isolated Au adatom on Mo(110) under 1.5% biaxial tensile strain | r²SCAN+rVV10 (remark: this method missed its lab check on metal adatoms) | E_ads (vs. isolated atom, negative = bound): -4.165 eV